DFT results

Calculations on the Hf-Mn-Ga compound HfMn3Ga8 (No. 156) with rev-vdW-DF2 yield a magnetic moment of 0.8 μB per atom. With DFT-HSE06, we obtain for S2Se2SnW (No. 164) a near-Fermi-level density of states (DOS, window half-width ≈ 0.2 eV) of 0.210 states/eV per atom. Calculations on the In-Sn compound In8Sn3 (No. 12) with PET-OMAD-S (machine-learned potential) yield a G_VRH of 5.32 GPa, a VRH Young's modulus of 15.33 GPa, an isotropic Poisson ratio (VRH) of 0.441, a polycrystalline longitudinal sound velocity of 2.599 km s⁻¹, an isotropic aggregate V_S of 0.846 km s⁻¹ and a θ_D^el of 96.92 K. With DFT-PBEsol, we obtain for NpSi2 (C2/c) (+1.5% biaxial strain in the (001) plane) a lattice constant a of 5.569 angstrom, a cell length b of 5.563 angstrom, a lattice constant c of 7.458 angstrom, a crystallographic density D_x of 9.050 g/cm³, an average nearest-neighbour interatomic distance of 2.519 angstrom and a shortest Np nearest-neighbour distance of 2.998 angstrom. As measured, unstrained NpSi2 (ThSi2 type, I41/amd) has a density of 9.03 g/cm³ (X-ray). Calculations on Y3TaO7 (Cmcm) (+4.5% shear strain between [001] and [100]) with DFT-r2SCAN yield a computed energy band gap of 3.9 eV. Calculations on the La-Co-Ga compound LaCoGa6 (No. 123) with DFT-PBEsol yield a near-Fermi-level density of states (DOS, window half-width ≈ 0.2 eV) of 0.403 states/eV per atom, a G_VRH of 48.04 GPa, a VRH Young's modulus of 123.1 GPa, a c11 of 163.4 GPa, a c12 of 51.45 GPa and a c13 of 64.84 GPa. Calculations on zirconium tin telluride (ZrSnTe4) (No. 36) (uniaxial [010] strain of +2.25%, laterally clamped) with rev-vdW-DF2 (remark: doubtful: the gap is so narrow that the bands may be crossed or inverted) yield a computed energy band gap of 0.1 eV. With DFT-r2SCAN, we obtain for Al3GaInP7Y2 (No. 8) (remark: doubtful) an electron effective mass of 0.52 mₑ.